Simulation summary

Formula & Space group & Functional & Result & measured \\
\hline
Y$_{6}$PtI$_{10}$ & P-1, triclinic & r²SCAN+rVV10 with independent particles and HSE06's gap & independent-particle electronic dielectric constant 7.03; spread of the absorption onset energy E$_{onset}$ between polarisations 0.05 eV; maximum theoretical power conversion efficiency (PCE) of a solar absorber layer 30 nm thick 14.7 %; α(589 nm) 12.00 per μm & - \\
Na$_{2}$LiPS$_{4}$ & I-42m, tetragonal & r²SCAN+rVV10 & calculated minimum direct band gap 2.64 eV & - \\
HfCuSiP & P4/nmm & r²SCAN & bulk resistivity at room temperature 14.7 μΩ-cm & - \\
AgTaO$_{3}$ & R-3c, rhombohedral & r²SCAN & theoretical density 9.23 g cm⁻³; E$_{coh}$ per atom 6.10 eV/atom & AgTaO3 (perovskite type): density 9.244 g/cm³ (X-ray cell volume) \\